Computed values

Compound	Space group	System	Functional	Remark	Result
ordered In0.75Al0.25Sb	#215	Sn incorporated on the In sublattice (Sn_In)	DD-RSH-CAM	-	transition level ε(+/0) measured from the VBM 0.92 eV; transition level ε(+/0) measured down from the CBM 0.00 eV
Ba2MgB6O12	R-3	B vacancy	r²SCAN with HSE06 band edges	-	transition level ε(2-/3-) measured from the VBM 4.94 eV; transition level ε(2-/3-) measured down from the CBM 2.26 eV
Zn2MoO7Te	#4	vacant Te site (Va_Te)	r²SCAN with HSE06 band edges	further charges may be stable	transition level ε(2-/3-) measured from the VBM 3.36 eV; transition level ε(2-/3-) measured down from the CBM 1.44 eV; transition level ε(3-/4-) measured from the VBM 3.38 eV; transition level ε(3-/4-) measured down from the CBM 1.42 eV
monoclinic ZrO2	P21/c	Ti on Zr's site	HSE	the host may rearrange around Ti_Zr(+2)	transition level ε(2+/+) measured from the VBM 0.23 eV; transition level ε(2+/+) measured down from the CBM 4.98 eV